First-principles data

At the SevenNet-0 (machine-learned potential) level, a neutral W-on-Nb antisite defect in NbWGeSi3 (P4mm, tetragonal) (supercell size: 24 atoms, reference: pure elements) shows an E_form of 0.55 eV.